[PBEsol on r2SCAN geometries] ZrN (zirconium mononitride) (Fm-3m), γ-line for a rigid shift of 1/2[1-10] on the (110) plane, 3% tensile strain normal to the plane, including the work done against the constant normal stress (remark: not checked against measurements): unstable stacking-fault energy, relaxed only along the normal = 1044 mJ/m²